Simulation summary

| Formula | Symmetry | Method | E_form [eV per atom] |
|---|---|---|---|
| Rb2AgAlCl6 | Fm-3m | DFT (r2SCAN) | -1.79 |